According to r2SCAN meta-GGA, a sheet of HfZrAs₂I₂ (remark: doubtful) has an electron affinity of 3.61 eV.
According to DFT (PBE), a sheet of tin platinum sulfide SnPtS₄ has an electron affinity of 4.97 eV.
At the PBE+D3 level, a sheet of ordered In₀.₅Ga₀.₅Te (remark: doubtful) shows an electron affinity of 4.14 eV.
According to DFT (PBEsol), a sheet of ZrSSe (in the SnSSe lattice) has an electron affinity of 5.22 eV.
According to DFT (PBE), a sheet of GaSe (+0.8% biaxial strain in its plane) has an electron affinity of 4.12 eV.
According to HSE06 hybrid DFT, a sheet of ordered PbS₀.₅Se₀.₅ (remark: doubtful) has an electron affinity of 2.70 eV.
According to DFT (PBE), a sheet of ordered In₀.₅Ga₀.₅S (uniaxial ε = -0.5% along the shortest lattice translation) has an electron affinity of 4.40 eV.
At the MS2 level, a sheet of SnO (+1.5% uniaxial strain along a shortest lattice vector) shows an electron affinity of 2.57 eV.
According to DFT (PBEsol), a sheet of Sb₂SeTe₂ (+1% in-plane biaxial strain) (remark: doubtful) has an electron affinity of 4.81 eV.
According to r2SCAN meta-GGA, a sheet of ordered Mg₀.₅Cd₀.₅Cl₂ (in-plane uniaxial ε = +1%, ⊥ shortest lattice translation) has an electron affinity of 3.22 eV.
According to HSE06@PBE, a sheet of Al₅Ga₃Te₄Se₄ (-0.8% in-plane biaxial strain) (remark: doubtful) has an electron affinity of 3.50 eV.
According to r2SCAN meta-GGA, a sheet of Sn₃Se₄S₂ (in-plane uniaxial ε = -2%, ⊥ shortest lattice translation) has an electron affinity of 5.21 eV.